Computed values

Task: estimate the HSE06 on r2SCAN geometries result for a Zn atom (bonded to 5 O; 2.61 Å from the defect) at interstitial H (charge -1; as a hydroxyl; nearest metals Ga at 2.2 Å, In at 2.5 Å, Zn at 2.6 Å, Ga at 2.7 Å and Ga at 2.8 Å) in a-InGaZnO4 (cooling rate 3 K/ps) (remark: such values missed their lab check; a learned potential made the glass; it may ionize in a larger cell; metals trap two of the electrons, and in HSE06 such forms are almost never as stable as charge +1; includes a lasting rearrangement of the glass).
Answer: C_Q (e²qQ/h) of ⁶⁷Zn -26.5 MHz

Q: What does PBEsol ΔSCF on r2SCAN+rVV10 geometries give for a Mo atom (in Cl2MoO2; bonded to 2 Cl and 2 O, and to 3 Al of the surface) of reacted MoO2Cl2 (split into ClMo (on Al), 2 × O (on Al) and Cl (on Al)) on bare Al(111) (coverage 0.91 per nm²) (remark: its lab check passed, but had no case like this; its calibration, in a metal, may not carry over; other products may be lower; less sure for a transition metal in a compound)?
A: The Mo 3d5/2 binding energy (referenced to the Fermi level, calibrated to one measured line) is 227.55 eV.

Q: What does transition-state theory on HSE06-D3(BJ)//r2SCAN+rVV10 with a CCSD(T) cluster correction give for the etch step (*O)2SiF2 + CH2F2(g) → (*O)SiF3 + *OCH2F (CH2F2 breaking the Si-O back bond) on hydroxylated (0001) surface of α-quartz SiO2 with 9.7 geminal Si-OH groups per nm² (1.44 nm² surface cell) (remark: r2SCAN+rVV10 missed its lab check on barriers; a lower path may exist)?
A: The log₁₀ of the barrier-crossing rate (s⁻¹ per free site) from the gas phase at 25 °C and 1 Torr is -51.3, the log₁₀ of the barrier-crossing rate (s⁻¹ per free site) from the gas phase at 250 °C and 1 Torr is -29.0, the log₁₀ of the barrier-crossing rate (s⁻¹ per free site) from the gas phase at 600 °C and 1 Torr is -16.9, the base-10 logarithm of the first-order rate constant in s⁻¹ for reaction of the adsorbed reactant at 25 °C is -45.7, the base-10 logarithm of the first-order rate constant in s⁻¹ for reaction of the adsorbed reactant at 250 °C is -21.5 and the base-10 logarithm of the first-order rate constant in s⁻¹ for reaction of the adsorbed reactant at 600 °C is -8.6.

Task: estimate the r2SCAN+rVV10 result for a rutile cell of 8 TiO2 formula units in which 1 La and 1 Sb occupy Ti sites (most stable arrangement identified, C2 cell fully relaxed at 0 GPa) (remark: not checked against measurements; the rutile cell is partly reconstructed; functionals give different forms of the rutile cell).
Answer: largest oxygen shift from the ideal position 0.51 Å

Q: What does ωB97M(2) with measured sublimation enthalpies give for the reaction Ru(chd)(CO)3(g) → Ru(s) + chd(g) + 3 CO(g) (chd: 1,3-cyclohexadiene) (remark: the same calculation in ωB97M-V missed its lab check)?
A: The enthalpy change of the reaction at 298 K is 2.26 eV.

Task: estimate the r²SCAN result for an extra Cl atom in amorphous Ta2N (in one cell, at the highest saddle of the easiest endless path, with nearby atoms Ta 2.33, Ta 2.45, Ta 2.54, N 2.55, N 2.59, Ta 2.77, Ta 2.79 Å away, without zero-point energy) (remark: not checked against measurements; a saddle's energy may be too low, if the glass itself settled; an unconverged hop may be higher; for H in metallic glasses such barriers are mostly above the measured ones; a learned potential made the glass).
Answer: per-atom activation energy of the permeation coefficient with Cl2 gas as the reference state 2.43 eV

Task: estimate the HSE06 on r2SCAN+rVV10 geometries result for polar Pca2₁ orthorhombic ZrO2 (pinned to the (001) surface mesh of the polar phase at +3% biaxial strain, own lowest-energy film orientation) (remark: not checked against measurements).
Answer: calculated band gap 5.39 eV

Q: What does r2SCAN-D4//ωB97X-D3(BJ) give for the gas-phase bond fission of MoOCl3 yielding MoCl3 + O (remark: not checked against measurements)?
A: The BDE(0 K) is 6.30 eV.

Task: estimate the r2SCAN on r2SCAN+rVV10 geometries result for a Si atom (in C2H6ClSi; bonded to 2 C and Cl, and to N of the surface) of the adsorbed product of the step N-H* + SiMe3Cl → N-SiMe2Cl* + CH4 on β-Si3N4 (0001) with surface densities of 6.0 nm⁻² for NH2 and 6.0 nm⁻² for NH (0.67 nm⁻² coverage) (remark: the product may have lower forms).
Answer: ground-state Bader charge of Si 2.89 e, Bader charge of Si with the core hole (hole charge included) 2.29 e and ΔN_Bader of the adsorbate (core-hole state minus ground state, overestimates charge transfer) 0.32

Q: What does r2SCAN+rVV10//rev-vdW-DF2 give for an adlayer of NH3 on Ni/Si-terminated NiSi(111) (1.16 nm² cell) (remark: not checked against measurements; at best metastable in rev-vdW-DF2)?
A: The average binding energy per adsorbate at 3.5 per nm², with negative meaning bound is -0.91 eV, the average binding energy per adsorbate at 4.3 per nm², with negative meaning bound is -0.73 eV and the average binding energy per adsorbate at 5.2 per nm², with negative meaning bound is -0.55 eV.

Q: What does rev-vdW-DF2 give for EtCOOH adsorbed on bare Cu(111) (molecularly adsorbed at 1.14 per nm²) (remark: the same calculation in r2SCAN+rVV10 missed its lab check)?
A: The E_ads (negative for stable adsorption) is -0.54 eV.

Q: What does r²SCAN give for B at the Σ11 (113)[1-10] symmetric tilt grain boundary in fcc Rh (interstitial occupancy, solute areal density of 1.19×10¹⁴ cm⁻²)?
A: The minimum B–Rh separation is 2.09 Å, the Bader charge on the boron solute is 0.21 e and the increase in normal expansion over the pure, solute-free grain boundary is 0.04 Å.

Task: estimate the r²SCAN result for vacancy-compensated Gd-doped Pca2₁ Hf0.5Zr0.5O2, Gd on 18.8% of cation sites and vacancies on 4.69% of O sites (fully relaxed (zero stress), one Hf13Zr13Gd6O61 SQS realization, single ferroelectric domain, Voigt axes 1 ∥ long lattice vector and 3 ∥ P counted from fluorite) (remark: not checked against measurements; the polar phase is strongly distorted; a more distorted form of the stress-free polar phase is lower).
Answer: piezoelectric tensor element e33 -0.45 C/m2, piezoelectric tensor element e31 -0.01 C/m2, piezoelectric tensor element e32 -0.49 C/m2, piezoelectric tensor element e15 0.04 C/m2 and piezoelectric tensor element e24 0.58 C/m2

Task: estimate the transition-state theory on optB88-vdW//r2SCAN+rVV10 result for the reaction C6H11O* + H2O → C6H12O + OH* at a full inhibitor layer of 3-hexyne (bound by hexyne + H* → C6H11*; 2.7 per nm²) on amorphous TiO2 with 4.1 OH per nm² (1.46 nm² cell, gas at 10 Pa) (remark: r2SCAN+rVV10 missed its lab check on layers' densities and losses; one patch of a glass that a learned potential made).
Answer: Ea(from adsorbed state, 250 °C) in the Arrhenius rate law 0.83 eV, log10 of the rate constant from the adsorbed state in s⁻¹ at 250 °C 4.2, log10 of the backward rate constant (s⁻¹) at 250 °C 10.6, Arrhenius activation energy for desorption of the gaseous product at 250 °C 0.73 eV, log10 k_des (k_des in s⁻¹) for the gaseous product at 250 °C 10.8 and log10 of the probability of reaction per gas-surface collision at 250 °C -5.7

Q: What does LAK on r2SCAN geometries give for SiGe (F-43m) with Sb on 6.25% of the Ge sites (1.5×10²¹ cm⁻³) (ordered alloy, periodic array of neutral dopants, at the undoped r2SCAN lattice, no spin-orbit coupling) (remark: not checked against measurements)?
A: The ΔE_VBM (doped minus undoped, host cores aligned) is -0.086 eV, the band-unfolding weight of the VBM state is 100 %, the Sb character of the VBM is 4.8 %, the doping-induced conduction band edge shift (aligned at the host cores) is -0.108 eV, the fraction of spectral weight preserved at the conduction band edge is 97 % and the percentage contribution of antimony to the conduction band minimum (CBM) is 8.2 %.

Q: What does r2SCAN+rVV10 give for the reaction Ni* + 2 Cl* + 2 NH3(g) → NiCl2(NH3)2(g) at the added Ni atom (originally bonded to 4 Cl) on NiCl2(10-14) with one added NiCl2 unit (1.44 nm² surface cell) (remark: not checked against measurements; another spin state is close in energy)?
A: The overall reaction energy, normalised to the number of atoms removed is -1.01 eV.

Q: What does r²SCAN give for gallium mononitride (GaN) [P6_3mc] (wurtzite, (11-22)[11-2-3] shear, all other stress components relaxed)?
A: The minimum eigenvalue of the acoustic tensor at 21% shear strain is 26.5 GPa.

Task: estimate the HSE result for rhenium on the silicon site (ReSi) in 4H-carborundum [P6_3mc] (Si_k site, net magnetic moment 2 μB when the charge is +1 and 1 μB when it is 0) (remark: such energies were too low in their lab check).
Answer: vertical luminescence energy for conduction-band electron capture, initial defect charge +1 0.91 eV, vertical photoionisation energy for electron release from charge state 0 1.47 eV, vertical transition energy for radiative hole capture, initial charge state 0 1.67 eV and vertical photoionization energy for hole emission from charge state +1 2.23 eV

Task: estimate the CCSD(T)//PBE0-D3(BJ) result for the gas-phase reaction CH3CH(CH3)CH3 → CH3CHCH3 + CH3.
Answer: enthalpy of reaction at 298 K 366.7 kJ/mol

Task: estimate the HSE06 + Boltzmann transport with a constant relaxation time result for KCu4As2 [R-3m] (r2SCAN lattice parameters and atomic positions) (remark: the same calculation in r2SCAN missed its lab check on Hall coefficients for a constant mean free path; the mean Hall coefficient's sign depends on the scattering that is assumed; so anisotropic that a polycrystal's value can lie far from the mean; numerically unsure, as it hardly conducts in one direction).
Answer: ordinary low-field Hall coefficient RH for B ∥ a at 295 K (negative for electrons) -1.89 ×10⁻¹⁰ m³/C, ordinary weak-field Hall coefficient at 295 K with the field along the c axis (negative for electron-like carriers) 4.45 ×10⁻¹⁰ m³/C and ordinary ⟨RH⟩ (295 K, B → 0, orientation average) 0.224 ×10⁻¹⁰ m³/C

Task: estimate the scalar-relativistic PBE0 result for the boron–manganese neutral-atom pair in isolation (head-on approach along the lowest potential curve found, at the stated c.m. energy) (remark: not checked against measurements).
Answer: distance of closest approach at 1000 eV 0.3113 Å and distance of closest approach at 3000 eV 0.1898 Å

Task: estimate the r2SCAN+rVV10 result for MgO:Be (rock salt, 2 Be_Mg in 16 f.u.) (one special quasirandom structure, (111) film biaxially strained by -1%, space group P1, pseudocubic a ≤ b ≤ c) (remark: not checked against measurements; includes local shifts around the defects).
Answer: mean polar displacement Δ_Mg along a 0.025 Å, average b-axis polar displacement of magnesium atoms 0.025 Å, c component of the average Mg polar displacement 0.010 Å and P_ion (formal charges) 18.9 μC/cm²

Task: estimate the GGA-PBEsol result for the band of the antisymmetric deformation of SiH3 bonded to Ge (2 modes per cell) at the reacting site after the step SiH4(g) → SiH3* + H* (at the two atoms of one dimer (bare Ge and bare Ge)) on otherwise H-passivated Si(001)-(2×1) surface (cell area 2.4 nm²) (remark: the product may have lower forms).
Answer: intensity-weighted centroid of the harmonic frequencies 888 cm-1

Task: estimate the r2SCAN+rVV10//rev-vdW-DF2 result for the SiH2I2* → SiH2I* + I* step on the Si-terminated IrSi(011) slab (axes b < a < c) (remark: not checked against measurements).
Answer: ΔE_rxn (species adsorbed separately) -2.22 eV